Calculated properties

With r2SCAN meta-GGA, we obtain for a Ga atom (bonded to 4 O; 3.31 Å from the defect) at an O vacancy holding one H (charge -1; as H on metal; the missing O was bonded to 2 In and 1 Ga; nearest metals In at 1.4 Å, In at 1.8 Å, Ga at 2.3 Å, Zn at 3.4 Å and Zn at 3.4 Å) in amorphous phase of In-Ga-Zn-O with 1:3:2 cation stoichiometry (remark: not checked against measurements; a learned potential made the glass; metals trap two of the electrons, and in HSE06 such forms are almost never as stable as charge +1; without the cell's charged background, about 0.2 eV higher per unit of positive charge; with the core hole its sign may differ) an initial-state Ga 1s core-level shift (CLS) from the mean Ga binding energy in the defect-free film of 0.08 eV and a Ga 1s binding energy shift in the initial-state approximation, relative to the same atom without the defect of 0.07 eV.